Calculated properties

According to r²SCAN, hexagonal Mg<sub>2</sub>PdAl<sub>3</sub> (P6<sub>3</sub>/mmc) has a plasma energy of 5.27 eV, a v<sub>F</sub>,rms of 8.56 ×10⁵ m/s, a product of resistivity and mean free path of 15.8 ×10⁻¹⁶ Ω m², a smallest intraband plasma frequency of 4.97 eV, a maximum plasma frequency of 5.41 eV and a ρ × λ (best axis) of 15.3 ×10⁻¹⁶ Ω m².
According to r²SCAN, the 151Eu Mössbauer spectrum of EuPdIn (Pnma) has an isomeric shift of Eu referred to EuF<sub>3</sub> of -6.8 mm/s, a Eu Mössbauer quadrupole coupling constant e²qQ of 8.20 mm/s, a main component V<sub>zz</sub> of the EFG tensor at Eu of 6.52 ×10²¹ V/m² and an electric field gradient asymmetry η at the europium nucleus of 0.18.
According to r²SCAN, tetragonal niobium digermanide (NbGe<sub>2</sub>) (I4/mmm) has an average volume of niobium atoms by Bader partitioning of 14.7 Å3 and an average volume of germanium atoms by Bader partitioning of 17.1 Å3.
At the r²SCAN level, rhombohedral Yb<sub>6</sub>RuO<sub>12</sub> (R-3) shows a cell volume per atom of 12.7 Å^3/atom.
According to r2SCAN+rVV10, monoclinic Y<sub>3</sub>PdTe<sub>2</sub> (C2/m) has a main component V<sub>zz</sub> of the EFG tensor at Pd of -4.07 ×10²¹ V/m², an electric field gradient asymmetry η at the palladium nucleus of 0.45, a Pd quadrupolar coupling constant C<sub>Q</sub> (absolute value) of 65.0 MHz and a Pd NQR frequency ν<sub>NQR</sub> (highest line) of 18.8 MHz.
According to r²SCAN, rhombohedral Li<sub>4</sub>Pu<sub>3</sub>HfS<sub>8</sub> (R-3m) has a cell volume per atom of 20.6 Å^3/atom.
At the r2SCAN+rVV10 level, BaSrMnTe3 (Cmcm) shows a ΔH<sub>f</sub> of -1.56 eV per atom.
At the r²SCAN level, orthorhombic CrThO<sub>4</sub>(IO<sub>3</sub>)<sub>2</sub> (P2<sub>1</sub>2<sub>1</sub>2<sub>1</sub>) shows an E(VB) − E(VB−1) of 0.00 eV.